First-principles data

[r2SCAN+rVV10] SrGa2As2 (No. 166): magnitude of the Ga quadrupole coupling constant = 27.7 MHz, maximum gallium nuclear quadrupole resonance (NQR) frequency = 13.9 MHz, principal EFG component Vzz at the As site = -9.22 ×10²¹ V/m², As quadrupolar asymmetry parameter ηQ = 0.00, magnitude of the As quadrupole coupling constant = 69.3 MHz, maximum arsenic nuclear quadrupole resonance (NQR) frequency = 34.7 MHz
[r2SCAN] TaVNiIr (No. 47): magnitude of the V quadrupole coupling constant = 2.42 MHz, maximum vanadium nuclear quadrupole resonance (NQR) frequency = 0.517 MHz, principal EFG component Vzz at the Ni site = -2.67 ×10²¹ V/m², Ni quadrupolar asymmetry parameter ηQ = 0.26, magnitude of the Ni quadrupole coupling constant = 10.5 MHz, maximum nickel nuclear quadrupole resonance (NQR) frequency = 5.29 MHz